Simulation summary

Q: What does r2SCAN meta-GGA give for a silicon self-interstitial (Siᵢ) in 4H-silicon carbide (4H polytype, charge 0, Cs symmetry, atom: the defect's Si, with 3 C and 5 Si as neighbours) (remark: further local modes may be missing)?
A: The highest single-atom vibrational wavenumber with all other atoms frozen is 601 cm⁻¹, the Einstein wavenumber along the intermediate principal axis (all other atoms fixed) is 446 cm⁻¹ and the single-atom vibrational frequency in the softest direction with all other atoms frozen is 385 cm⁻¹.